{"formula": "CsNdP4O12", "sg": "P21", "case": "(10-1) surface, ending in half a plane of O over 2 O, half a plane of O and NdP", "xc": "r²SCAN", "remark": "4f levels left out", "energy of filled surface states above the top of the valence band [eV]": 0.69, "depth of empty surface states below the conduction band minimum [eV]": 0.26, "azimuthally averaged tensile surface stress [N/m]": 0.2}
{"formula": "perovskite PuCrO3(100) slab", "case": "2 O termination above Pu", "xc": "r²SCAN", "energy of filled surface states above the top of the valence band [eV]": 0.15, "depth of empty surface states below the conduction band minimum [eV]": 0.17, "azimuthally averaged tensile surface stress [N/m]": 1.3}
{"formula": "K2NiF4-type MgRb2F4(001) slab", "sg": "I4/mmm", "case": "RbF termination above MgF2", "xc": "r²SCAN", "energy of filled surface states above the top of the valence band [eV]": 0.13, "azimuthally averaged tensile surface stress [N/m]": 0.4}
{"formula": "HfP2O7", "sg": "Pa-3", "case": "(100) surface, ending in O over P", "xc": "r²SCAN", "energy of filled surface states above the top of the valence band [eV]": 1.50, "azimuthally averaged tensile surface stress [N/m]": 2.8}
{"formula": "MgCa2BaSi2O8(01-11) slab", "sg": "P-3", "case": "a half layer of BaCa2 termination above O", "xc": "r²SCAN", "energy of filled surface states above the top of the valence band [eV]": 0.25, "azimuthally averaged tensile surface stress [N/m]": 0.5}
{"formula": "V2HfBaO8(10-12) slab", "sg": "P-3m1", "case": "O termination above O", "xc": "r²SCAN", "energy of filled surface states above the top of the valence band [eV]": 0.48, "depth of empty surface states below the conduction band minimum [eV]": 0.13, "azimuthally averaged tensile surface stress [N/m]": 1.0}
{"formula": "BaY2CuO5", "sg": "Pnma", "case": "(011) surface, ending in Cu over 2 O", "xc": "r²SCAN", "energy of filled surface states above the top of the valence band [eV]": 0.18, "depth of empty surface states below the conduction band minimum [eV]": 0.90, "azimuthally averaged tensile surface stress [N/m]": 0.9}
{"formula": "2H-GaAgO2(10-10) slab", "case": "AgO2 termination above 2 Ga", "xc": "r²SCAN", "energy of filled surface states above the top of the valence band [eV]": 0.26, "azimuthally averaged tensile surface stress [N/m]": 1.7}